Simulation summary

Compound & Symmetry & Theory & Result \\
\hline
Cs3La3TeS5 & Cm & DFT-HSE06 & mean distance from S to its 3 nearest neighbours 2.921 Å; mean distance from Te to its 3 nearest neighbours 3.244 Å \\
tantalum trisulfide & P2$_{1}$/m & r2SCAN+D3(BJ) & mean distance from S to its 3 nearest neighbours 2.496 Å \\
Zr$_{2}$Pt$_{2}$Te$_{2}$SSe$_{5}$ & Pm & r2SCAN+rVV10 & mean distance from S to its 3 nearest neighbours 2.423 Å; mean distance from Te to its 3 nearest neighbours 2.780 Å \\
InSbTe$_{2}$S & Cm & r2SCAN+D3(BJ) & mean distance from S to its 3 nearest neighbours 2.629 Å; mean distance from Te to its 3 nearest neighbours 3.008 Å \\
Pt$_{5}$PdTe$_{9}$S$_{3}$ & Cm & r2SCAN+D3(BJ) & mean distance from S to its 3 nearest neighbours 2.478 Å; mean distance from Te to its 3 nearest neighbours 2.666 Å \\
Au2As2SeS & Pc & HSE06+D3 & mean distance from S to its 3 nearest neighbours 2.376 Å; mean distance from Se to its 3 nearest neighbours 2.476 Å \\
ScSbS$_{3}$ & P2$_{1}$/m & HSE06+D3 & mean distance from S to its 3 nearest neighbours 2.578 Å \\
HfTaTeSSe$_{2}$ & C2/m & r2SCAN+D3(BJ) & mean distance from S to its 3 nearest neighbours 2.504 Å; mean distance from Te to its 3 nearest neighbours 2.807 Å \\
Zn2In4SeS7 & Pm & rev-vdW-DF2 & mean distance from S to its 3 nearest neighbours 2.511 Å; mean distance from Se to its 3 nearest neighbours 2.608 Å \\
Ta$_{2}$CSeS & P2/m & r2SCAN+D3(BJ) & mean distance from S to its 3 nearest neighbours 2.481 Å; mean distance from Se to its 3 nearest neighbours 2.605 Å \\
Bi$_{4}$Se$_{3}$SCl$_{4}$ & Pm & r2SCAN+D3(BJ) & mean distance from S to its 3 nearest neighbours 2.691 Å; mean distance from Se to its 3 nearest neighbours 2.798 Å \\
Pt$_{2}$SeS$_{2}$Te & P1 & r2SCAN+D3(BJ) & mean distance from S to its 3 nearest neighbours 2.459 Å \\
PtSeS & P2/m & HSE06+D3 & mean distance from S to its 3 nearest neighbours 2.375 Å; mean distance from Se to its 3 nearest neighbours 2.490 Å \\
La$_{5}$NO$_{2}$S$_{4}$ & C2/m & DFT-r2SCAN & mean distance from S to its 3 nearest neighbours 2.956 Å \\
Cs$_{4}$Co$_{2}$Se$_{3}$SF$_{2}$ & Cm & DFT-HSE06 & mean distance from S to its 3 nearest neighbours 2.411 Å; mean distance from Se to its 3 nearest neighbours 2.477 Å \\
Zr$_{3}$S$_{2}$Se$_{3}$Te & Cm & r2SCAN+D3(BJ) & mean distance from S to its 3 nearest neighbours 2.572 Å \\
ordered TaTe$_{1.75}$S$_{0.25}$ & Pm & rev-vdW-DF2 & mean distance from S to its 3 nearest neighbours 2.464 Å; mean distance from Te to its 3 nearest neighbours 2.804 Å \\
Mo3TeSSe4 & Cm & r2SCAN+D3(BJ) & mean distance from S to its 3 nearest neighbours 2.407 Å; mean distance from Te to its 3 nearest neighbours 2.706 Å \\
Hf$_{2}$Nb$_{2}$SeS$_{3}$Te$_{4}$ & P1 & r2SCAN+D3(BJ) & mean distance from S to its 3 nearest neighbours 2.490 Å \\
PbCd3SeS3 & Cm & DFT-r2SCAN & mean distance from S to its 3 nearest neighbours 2.588 Å; mean distance from Se to its 3 nearest neighbours 2.658 Å \\
Rb$_{2}$Pt$_{4}$Se$_{3}$S$_{3}$ & P1 & DFT-HSE06 & mean distance from S to its 3 nearest neighbours 2.354 Å \\
K$_{2}$MgZrS$_{4}$ & P2/m & DFT-r2SCAN & mean distance from S to its 3 nearest neighbours 2.619 Å \\